{"compound": "Pb2Cd2Sn4Te7S", "space_group": "Cm, No. 8", "method": "DFT-PBEsol", "volume [Å^3/atom]": 30.1}